lone Fe adatom on stepped Pd(111) at the B step (triangular microfacet)
functional: r2SCAN+rVV10
remark: the adatom is metastable, as it's lower once it enters or rearranges the surface; the slab's magnetism may be an artefact
energy at the step's foot relative to the terrace: -0.973 eV

single Pd adatom at a type-A step edge (square microfacet) of Cu(111)
functional: PBEsol
energy at the step's foot relative to the terrace: -0.887 eV

a single Co adatom at a close-packed step of Nb(110)
functional: PBEsol
remark: functionals disagree on its spin
energy at the step's foot relative to the terrace: -0.685 eV

single Al adatom at an Bi-substituted A-type step of Al(111), with every second edge atom replaced by Bi
functional: r2SCAN+rVV10
remark: the adatom is metastable, as it's lower once it enters or rearranges the surface; the added element's arrangement is assumed
energy at the step's foot relative to the terrace: -0.559 eV

a single Rh adatom at an A step (with a square microfacet) of Ag(111)
functional: PBEsol
remark: the adatom is metastable, as it's lower once it enters or rearranges the surface
energy at the step's foot relative to the terrace: -1.103 eV

single Mg adatom at a type-A step edge (square microfacet) of Ir(111)
functional: PBEsol
energy at the step's foot relative to the terrace: -1.111 eV

a single Zr adatom at a close-packed step of Pt(100)
functional: RPBE
remark: the adatom is metastable, as it's lower once it enters or rearranges the surface
energy at the step's foot relative to the terrace: -0.410 eV

lone Ru adatom on stepped Au(111) at the B step (triangular microfacet)
functional: RPBE
remark: a lower site may have been missed; the adatom is metastable, as it's lower once it enters or rearranges the surface
energy at the step's foot relative to the terrace: -0.774 eV

single Sn adatom at a type-A step edge (square microfacet) of Os(0001)
functional: r2SCAN+rVV10
energy at the step's foot relative to the terrace: -1.292 eV

lone Cu adatom on stepped Mg(0001) at the B step (triangular microfacet)
functional: r2SCAN+rVV10
remark: the adatom is metastable, as it's lower once it enters or rearranges the surface
energy at the step's foot relative to the terrace: -0.802 eV

single Sb adatom at a close-packed step of Ni(100)
functional: RPBE
energy at the step's foot relative to the terrace: -0.203 eV

a single Sb adatom at an A step (with a square microfacet) of Rh(111)
functional: RPBE
energy at the step's foot relative to the terrace: -0.827 eV